{"compound": "hexagonal cobalt aluminum silicide Co3Al9Si", "space_group": "P63/mmc", "method": "DFT-PBE", "largest atomic spin magnetic moment [μ_B]": 0.000}
{"compound": "tetragonal barium zirconium tin oxide Ba2ZrSnO6", "space_group": "P4/mmm", "method": "DFT-PBE", "remark": "doubtful", "orientationally averaged effective hole mass (harmonic average) [m_0]": 1.253}
{"compound": "monoclinic indium telluride In6Te7", "space_group": "P21/m", "system": "pressurized to 4 GPa", "method": "MACE-MPA-0 (machine-learned potential)", "average volume per atom [Å3/atom]": 28.7}
{"compound": "monoclinic Al4Te2SeS", "space_group": "Cm", "method": "PET-OMAD-S+D3(BJ) (machine-learned potential)", "lowest optical phonon frequency at Γ (imaginary shown as negative) [cm⁻¹]": 38.74}
{"compound": "monoclinic indium gallium aluminum phosphide In3Ga2Al3P8", "space_group": "Cm", "system": "(001) in-plane biaxial strain of +0.75%", "method": "DFT (r2SCAN)", "remark": "doubtful", "m_e* [m_0]": 0.43}
{"compound": "trigonal PdPtSbBi", "space_group": "P3m1", "method": "DFT-PBE", "density of electronic states g(E) within roughly 0.2 eV on either side of the Fermi level [states/eV per atom]": 0.555, "mean Fermi speed [10⁵ m/s]": 7.007, "Voigt–Reuss–Hill shear modulus [GPa]": 23.28, "Hill-averaged Young's modulus [GPa]": 64.99, "elastic modulus C11 [GPa]": 125.3, "elastic modulus C12 [GPa]": 93.34}
{"compound": "Ga2NP", "space_group": "P-6m2", "method": "PBE+D3(BJ)", "remark": "doubtful", "c [Å]": 5.688}
{"compound": "hexagonal iron tin arsenide Fe6SnAs", "space_group": "P-6m2", "system": "-3% biaxial strain in (0001), no Poisson relaxation", "method": "DFT-PBE", "density of electronic states g(E) within roughly 0.2 eV on either side of the Fermi level [states/eV per atom]": 0.709, "spin polarisation of the electronic states near the Fermi level [%]": -6.21, "largest atomic spin magnetic moment [μ_B]": 2.319, "mean biaxial stress (tension positive) [GPa]": -10.36}
{"compound": "tetragonal titanium tungsten carbide Ti2WC3", "space_group": "I4/mmm", "method": "AM05", "remark": "doubtful: it includes the strain energy of another functional's geometry", "formation energy from the elements [eV atom⁻¹]": -0.60}
{"compound": "tetragonal intermetallic Pt6InAl", "space_group": "P4/mmm", "system": "pressurized to 1.5 GPa", "method": "DFT-PBEsol", "a [Å]": 3.925, "c [Å]": 7.858, "crystallographic density D_x [g/cc]": 18.00, "mean NN distance [Å]": 2.729, "mean distance between the indium site and the 12 closest atoms [Å]": 2.820}
{"compound": "orthorhombic CoNiGeSi", "space_group": "Pmc21", "system": "uniaxial strain ∥ [100]: +1.5%", "method": "DFT-PBE", "longest Ni bond length in the first coordination shell [Å]": 2.811, "mean transverse strain ε_trans [%]": -0.634}
{"compound": "tetragonal intermetallic TiWNbCo9", "space_group": "P4mm", "method": "DFT-PBE", "average volume per atom [Å3/atom]": 11.6}
{"compound": "4H-SnSe2", "space_group": "P63mc", "method": "DFT (LDA)", "elastic modulus C44 [GPa]": 13.25}
{"compound": "Ge3Si", "space_group": "R3m", "system": "+2.4% biaxial strain in the (11-20) plane", "method": "DFT (r2SCAN)", "lowest optical phonon frequency at Γ (imaginary shown as negative) [cm⁻¹]": 76.43}
{"compound": "TiPtSe4", "space_group": "P2/m", "system": "on the lattice of ZrPtSe4", "method": "optB88-vdW", "theoretical band gap [eV]": 0.00}
{"compound": "rhombohedral tantalum vanadium gallium germanide Ta3V3GaGe", "space_group": "R3", "system": "pressurized to 10 GPa", "method": "DFT-PBEsol", "a [Å]": 6.904, "c [Å]": 8.340, "crystallographic density D_x [g/cc]": 12.12, "mean NN distance [Å]": 2.486, "minimum first-shell coordination distance d_min of Ga [Å]": 2.689, "longest Ga bond length in the first coordination shell [Å]": 2.764}
{"compound": "monoclinic SnSiO4", "space_group": "P2", "method": "DFT-PBE", "crystallographic density D_x [g/cc]": 3.679, "mean NN distance [Å]": 1.724, "a [Å]": 5.854, "lattice constant b [Å]": 5.144, "c [Å]": 9.483, "β angle of the conventional unit cell [°]": 91.57}
{"compound": "BaMgTe2O7", "space_group": "Ama2", "system": "+1.5% uniaxial strain along [100]", "method": "DFT (r2SCAN)", "E_strain [meV per atom]": 1.877, "uniaxial normal stress (compression negative) [GPa]": 2.978}
{"compound": "TlGaSeTe", "space_group": "Amm2", "method": "WC", "remark": "doubtful: it includes the strain energy of another functional's geometry", "formation energy from the elements [eV atom⁻¹]": -0.40}
{"compound": "cubic tantalum nickel silicide TaNiSi", "space_group": "F-43m", "method": "DFT-PBEsol", "a [Å]": 5.611, "crystallographic density D_x [g/cc]": 10.06, "mean NN distance [Å]": 2.430}
{"compound": "monoclinic magnesium zinc oxide MgZn7O8", "space_group": "Pm", "system": "uniaxial strain ∥ [001]: -1.5%", "method": "DFT-PBE", "a [Å]": 5.298, "lattice constant b [Å]": 3.307, "c [Å]": 11.19, "crystallographic density D_x [g/cc]": 5.168, "mean NN distance [Å]": 1.992, "minimum first-shell coordination distance d_min of O [Å]": 1.979}
{"compound": "rhombohedral yttrium indium gallium oxide YInGa2O6", "space_group": "R3", "method": "DFT-PBEsol", "remark": "doubtful", "orientationally averaged effective hole mass (harmonic average) [m_0]": 1.865}
{"compound": "orthorhombic Zn6B2C3O3", "space_group": "Pmm2", "system": "pressurized to 9 GPa", "method": "PET-OMat-S (machine-learned potential)", "remark": "doubtful: it relaxed to a cell whose proportions differ from the given one's by over 8%", "average volume per atom [Å3/atom]": 10.0}
{"compound": "trigonal titanium tantalum niobium carbide TiTaNbC3", "space_group": "P-3m1", "system": "P-3m1 chemical order, 33% hetero-pairs", "method": "SevenNet-0 (machine-learned potential)", "formation energy from the elements [eV atom⁻¹]": -0.72}
{"compound": "rhombohedral barium aluminum zirconium oxide BaAl2ZrO6", "space_group": "R32", "method": "DFT-PBEsol", "theoretical lowest direct band-gap energy E_dir [eV]": 3.131}
{"compound": "trigonal Hg2SSe", "space_group": "P3m1", "system": "(0001) in-plane biaxial strain of -2%", "method": "DFT-PBE", "E_strain [meV per atom]": 5.859, "mean biaxial stress (tension positive) [GPa]": -1.617}
{"compound": "trigonal HfSSe", "space_group": "P3m1", "method": "rVV10", "lowest optical phonon frequency at Γ (imaginary shown as negative) [cm⁻¹]": 97.53}
{"compound": "monoclinic niobium molybdenum sulfide NbMoS4", "space_group": "Cm", "method": "DFT (LDA)", "remark": "doubtful: it includes the strain energy of another functional's geometry", "formation energy from the elements [eV atom⁻¹]": -1.15}
{"compound": "rhombohedral intermetallic Fe2Co3Pt3", "space_group": "R-3m", "method": "EAM (force field)", "Voigt–Reuss–Hill shear modulus [GPa]": 75.12, "Hill-averaged Young's modulus [GPa]": 205.9, "elastic modulus C11 [GPa]": 399.6, "elastic modulus C12 [GPa]": 212.5, "elastic modulus C13 [GPa]": 184.7, "elastic modulus C33 [GPa]": 421.5}
{"compound": "orthorhombic aluminum orthotantalate", "space_group": "Cmmm", "method": "DFT-PBE", "formation energy from the elements [eV atom⁻¹]": -2.89}
{"compound": "cubic lanthanum nickel phosphide La6Ni6P17", "space_group": "I-43m", "method": "DFT-PBE", "theoretical E_g sampled on the k-grid (possibly larger than the full-zone gap, set to 0 when less than 0.1 eV) [eV]": 0.00}
{"compound": "MoSTe", "space_group": "P3m1", "system": "+1.5% biaxial strain in the (0001) plane, other dimensions held", "method": "rev-vdW-DF2", "mean NN distance [Å]": 2.568, "minimum first-shell coordination distance d_min of S [Å]": 2.442, "longest S bond length in the first coordination shell [Å]": 2.470}